Computed values

Ba6Pd2Ag in P-31m, (10-10) surface, ending in half a plane of Ba2Ag over Ba2Pd by r2SCAN → change in distance of the outermost Ba atoms from the slab midplane on relaxation -0.18 Å, change in distance of the outermost Ag atoms from the slab midplane on relaxation -0.16 Å
bcc Cr, isolated Pd impurity by r2SCAN (remark: it replaces Cr) → enthalpy of dissolution of the solute from its elemental form 0.44 eV, enthalpy of solution at saturation 0.74 eV, solute misfit volume 7.6 Å³ per solute atom, impurity magnetic moment 0.5 Bohr magnetons